Ag2Zn2Sn in P4/mbm
functional: r²SCAN
average Bader charge of Ag: -0.26 e
average Bader charge of Zn: 0.16 e
average Bader charge of Sn: 0.19 e

BeSnF4 in P2_1/m
functional: r2SCAN+rVV10
average Bader charge of Be: 1.78 e
average Bader charge of Sn: 1.67 e
average Bader charge of F: -0.86 e

Sc2NiCu in Fm-3m
functional: r²SCAN
average Bader charge of Sc: 1.49 e
average Bader charge of Ni: -1.62 e
average Bader charge of Cu: -1.36 e

Y2Ti2O5Se2 in I4/mmm
functional: r²SCAN
average Bader charge of Y: 2.08 e
average Bader charge of Ti: 2.32 e
average Bader charge of O: -1.26 e
average Bader charge of Se: -1.25 e

MgPd4Pt3 in C2/m
functional: r²SCAN
average Bader charge of Mg: 1.63 e
average Bader charge of Pd: -0.14 e
average Bader charge of Pt: -0.36 e

BaSrSn in Pnma
functional: r²SCAN
average Bader charge of Ba: 1.07 e
average Bader charge of Sr: 1.28 e
average Bader charge of Sn: -2.35 e

LiTlSe2 in I-42d
functional: r2SCAN+rVV10
average Bader charge of Li: 0.88 e
average Bader charge of Tl: 0.77 e
average Bader charge of Se: -0.82 e

Ca2BiVO6 in Cmc2_1
functional: r²SCAN
average Bader charge of Ca: 1.62 e
average Bader charge of Bi: 1.90 e
average Bader charge of V: 2.22 e
average Bader charge of O: -1.23 e

Ba3PbCl8 in I4/mmm
functional: r2SCAN+rVV10
average Bader charge of Ba: 1.62 e
average Bader charge of Pb: 1.40 e
average Bader charge of Cl: -0.78 e

Rb2PbUTe4 in P2/m
functional: r2SCAN+rVV10
average Bader charge of Rb: 0.78 e
average Bader charge of Pb: 0.80 e
average Bader charge of U: 1.81 e
average Bader charge of Te: -1.04 e

Cu2SeS in P-4m2
functional: r²SCAN
average Bader charge of Cu: 0.57 e
average Bader charge of Se: -0.45 e
average Bader charge of S: -0.70 e

potassium hexafluorocobaltate(III) (K3CoF6) in C2/m
functional: r2SCAN+U
average Bader charge of K: 0.90 e
average Bader charge of Co: 1.99 e
average Bader charge of F: -0.78 e

Fr2PdH4 in P4_2/mnm
functional: r2SCAN+rVV10
average Bader charge of Fr: 0.80 e
average Bader charge of Pd: -0.08 e
average Bader charge of H: -0.38 e

gallium(II) telluride (GaTe) in R3m
functional: r2SCAN+rVV10
average Bader charge of Ga: 0.49 e
average Bader charge of Te: -0.49 e

SrAg9Zn3 in C2/m
functional: r²SCAN
average Bader charge of Sr: 1.42 e
average Bader charge of Ag: -0.22 e
average Bader charge of Zn: 0.18 e

TiPtCu in I4mm
functional: r²SCAN
average Bader charge of Ti: 1.57 e
average Bader charge of Pt: -1.34 e
average Bader charge of Cu: -0.23 e

RaAg2GeSe4 in I222
functional: r2SCAN+rVV10
average Bader charge of Ag: 0.28 e
average Bader charge of Ra: 1.52 e
average Bader charge of Ge: 1.05 e
average Bader charge of Se: -0.78 e

NaCmNb4O12 in I4/mmm
functional: r²SCAN
average Bader charge of Na: 0.91 e
average Bader charge of Cm: 2.21 e
average Bader charge of Nb: 2.94 e
average Bader charge of O: -1.24 e

CrSn2F6 in P-1
functional: r2SCAN+U+rVV10
average Bader charge of Cr: 1.60 e
average Bader charge of Sn: 1.58 e
average Bader charge of F: -0.80 e

MgB2S4 in P21/c
functional: r²SCAN
average Bader charge of Mg: 1.70 e
average Bader charge of B: 1.65 e
average Bader charge of S: -1.25 e

ZrCu2Zn9 in P6/mmm
functional: r²SCAN
average Bader charge of Zr: 1.12 e
average Bader charge of Cu: -0.30 e
average Bader charge of Zn: -0.06 e

Ta6PtAl in Pm-3
functional: r²SCAN
average Bader charge of Ta: 0.33 e
average Bader charge of Pt: -2.19 e
average Bader charge of Al: 0.22 e

PtSi64 in P-43m
functional: r²SCAN
average Bader charge of Pt: -0.89 e
average Bader charge of Si: 0.01 e

YScRh2 in Fm-3m
functional: r²SCAN
average Bader charge of Y: 1.61 e
average Bader charge of Sc: 1.57 e
average Bader charge of Rh: -1.59 e